Calculated properties

HSE06 predicts that the (11-20) surface of Li2PbF6 in P-31m (5.0 Å film) has a computed minimum direct band gap of 4.731 eV.